Computed values

DFT-r2SCAN gives Y(SeO3)F in P-1 an E(VB) − E(VB−1) of 0.05 eV.